Simulation summary

Within transition-state theory with Eckart tunneling on PBE0-D3(BJ)//ωB97X-D3(BJ), the gas-phase reaction HfCl4 + Si(OH)(CH3)(OSiH3)2 → Hf(OSi(CH3)(OSiH3)2)Cl3 + HCl (second reactant: a molecular model of a silanol beside a methyl; surface modeled: a low-k organosilicate) (remark: not checked against measurements; another of the model's groups binds in the highest saddle, which may lie too low; overstated, as the saddle lies below the reactants) is found to have a common logarithm of the high-pressure limiting rate coefficient in cm³ molecule⁻¹ s⁻¹ at 100 °C of -13.2, a common logarithm of the high-pressure limiting rate coefficient in cm³ molecule⁻¹ s⁻¹ at 200 °C of -13.9, a common logarithm of the high-pressure limiting rate coefficient in cm³ molecule⁻¹ s⁻¹ at 300 °C of -14.3 and a common logarithm of the high-pressure limiting rate coefficient in cm³ molecule⁻¹ s⁻¹ at 400 °C of -14.6.
A Ga atom (bonded to 4 O at 1.79 to 1.91 Å) in amorphous InGaZnO4 (cooled at 3 K/ps) (defect-free, quenched sample 7) was studied in DFT-r2SCAN (remark: such values missed their lab check; a learned potential made the glass), where its ⁷¹Ga quadrupole coupling constant (C_Q) equals -16.4 MHz and its quadrupolar asymmetry parameter η_Q equals 0.79.
Cu_i in amorphous Mo2C (initially placed in the largest voids and relaxed, averaged over sites) was studied in PBEsol on r2SCAN geometries (remark: the same calculation in r2SCAN missed its lab check; a learned potential made the glass; single hops understate the barrier to diffusion), where its migration barrier of the lowest-energy single hop, relative to its starting site equals 1.49 eV and its E_sol at the saddle point of the easiest hop, referenced to bulk Cu equals 2.60 eV.
A Ga atom (bonded to 5 O; 3.99 Å from the defect) at an O vacancy (charge 0; the missing O was bonded to 1 Ga and 2 Zn; nearest metals Ga at 1.5 Å, Zn at 1.6 Å, Zn at 2.0 Å, Zn at 3.5 Å and Zn at 3.6 Å) in amorphous In-Ga-Zn oxide (In:Ga:Zn = 1:1:2) was studied in HSE06 on r2SCAN geometries (remark: such values missed their lab check; a learned potential made the glass), where its ⁷¹Ga quadrupole coupling constant (C_Q) equals -22.0 MHz.
Within r2SCAN+rVV10 on rev-vdW-DF2 geometries, an ordered monolayer of the carboxylic acid C5H10O2 (R-COOH → RCOO* + ½ H2, R = butyl) on (110) face of bare molybdenum (coverage 4.77 molecules nm⁻², 1 per surface cell) (remark: this kind of calculation missed its lab check; such changes were mostly too negative; a carboxylate has bent over, and binds through its carbon too) is found to have a work-function modification Δϕ due to the coating of -0.94 eV.
the gas-phase dissociative electron attachment e⁻ + GeFI3 → GeI3 + F⁻ was studied in B2GP-PLYP-D3(BJ)//ωB97X-D3(BJ) (remark: not checked against measurements), where its thermochemical reaction threshold ΔE(0 K) equals 1.40 eV.
A H–Ge defect pair (H_i–Ge_Si) in quartz (SiO2) [P3221, #154] (charge +1, atom: Si with 4 O at 1.58 to 1.73 Å, 2.3 Å from the defect) was studied in PBEsol ΔSCF on r2SCAN geometries (remark: such values missed their lab check; the frozen core may make Si's shifts 10 to 20% too large), where its E_B(Si 2p) − E_B(Si 2p, perfect crystal) equals 1.55 eV.
Within TASK on r2SCAN geometries, Ge (Fd-3m) doped with 1.85 at.% substitutional N (8.1×10²⁰ cm⁻³) (periodic arrangement of neutral dopant atoms, undoped bulk r2SCAN cell dimensions, without spin-orbit coupling, E_CBM evaluated at L) (remark: not checked against measurements) is found to have a height of the zone-center valley above the bottom of the conduction band in the pure host of -0.077 eV and an energy separation of the Δ valley at 0.81 ΓX from the conduction band edge in the undoped material of 0.439 eV.
a two-atom system of uncharged Al and Sn in free space (energies in the center-of-mass system, classical scattering by the repulsive branch of the lowest state identified) was studied in scalar-relativistic r2SCAN (remark: not checked against measurements), where its transport cross section at 100 eV equals 3.83 Å², its transport cross section at 300 eV equals 2.32 Å² and its transport cross section at 1000 eV equals 1.18 Å².
A H–C defect pair (H_i–C_O) in monoclinic HfO2 [P21/c, #14] (minimum-energy configuration at every charge state) was studied in DFT-HSE06 (remark: not checked against measurements), where its lowest eigenvalue of the elastic dipole tensor in charge state +3, with the Fermi level at the VBM (positive for lattice expansion) equals -0.4 eV, its intermediate principal value of the elastic dipole tensor (positive = expansive) for charge state +3, Fermi level at the VBM equals 11.8 eV and its highest principal component of the elastic dipole tensor, P_max (charge state +3, Fermi level at the valence band maximum, positive for expansion of the host) equals 15.0 eV.
A vacancy–N defect pair (V_P–N_P) in zinc-blende InP (in the lowest-energy configuration along its migration path) was studied in DFT-HSE06 (remark: a rival form or path lies close; the same calculation in r2SCAN missed its lab check), where its lowest eigenvalue of the elastic dipole tensor in charge state +1, with the Fermi level at the VBM (positive for lattice expansion) equals -19.4 eV, its intermediate principal value of the elastic dipole tensor (positive = expansive) for charge state +1, Fermi level at the VBM equals -13.1 eV and its highest principal component of the elastic dipole tensor, P_max (charge state +1, Fermi level at the valence band maximum, positive for expansion of the host) equals -8.8 eV.
Within DFT-r2SCAN, an O vacancy holding one H in amorphous In-Ga oxide (In:Ga = 1:2) (charge +1, with H bonded to Ga at 1.59 Å, Ga at 2.03 Å, and 2.39 Å from the nearest O) (remark: a learned potential made the glass; this method's wavenumbers just missed their lab check) is found to have a harmonic ν_max of H of 1780 cm⁻¹ and a Bader charge of H of -0.43 e.
the elementary step CHCHNH2* + * → CHCHNH* + H* on NiSi2(111) with Si termination was studied in harmonic transition-state theory on r2SCAN+rVV10//rev-vdW-DF2 (remark: the same calculation in rev-vdW-DF2 missed its lab check on barriers), where its log10(k_f/s⁻¹) at 200 °C equals 4.8, its log10(k_f/s⁻¹) at 300 °C equals 5.9, its log10(k_f/s⁻¹) at 400 °C equals 6.8 and its log10 of the reverse rate constant in s⁻¹ at 300 °C, per site at unit coverages equals 1.3.
aqueous-phase scission of the gallium–nitrogen bond in Ga(OH)2(H2O)-NH2 (a molecular model for GaN) by HCl (3 additional explicit water molecules, 1 M preassociated etchant, incoming ligand binds to the metal first) was studied in r2SCAN-D4/SMD//B3LYP-D4 (remark: this method missed its lab check; includes the metal's uptake of water; the metal may hold too few waters), where its Gibbs free energy of association of the separated reactants into the reactant complex at 25 °C equals -18.9 kJ mol⁻¹, its G(TS1) − G(separated reactants) for Ga–Cl formation at 25 °C equals -12.9 kJ mol⁻¹, its G_rel of the intermediate after coordination of a new non-water ligand to the metal and before bond cleavage (25 °C, reference: separated reactants) equals -30.1 kJ mol⁻¹, its ΔG of TS2 vs. separated reactants (Ga–N cleavage, 25 °C) equals 7.7 kJ mol⁻¹ and its Gibbs energy ΔG of the post-reactive complex relative to the reactants at infinite separation (25 °C) equals -38.2 kJ mol⁻¹.
Within ωB97X-D3(BJ), gaseous CoOBr2⁺ (quintet, rearranged, cation of: dibromooxocobalt) is found to have a Co Hirshfeld charge of 0.67 e, an O Hirshfeld charge of -0.14 e, a minimum Hirshfeld charge on a single Br atom of -0.03 e, a highest net charge on an individual bromine atom from Hirshfeld population analysis of 0.51 e, a Hirshfeld spin population on the Co atom of 2.77 and a Hirshfeld spin population on the O atom of 0.50.
Within scalar-relativistic r2SCAN, a two-atom system of uncharged Cl and I in free space (for the lowest-energy unrestricted determinant found) is found to have an expectation value of the total spin-squared operator S² at r = 2 Å of 0.00 and an expectation value of the total spin-squared operator S² at r = 2.2 Å of 0.00.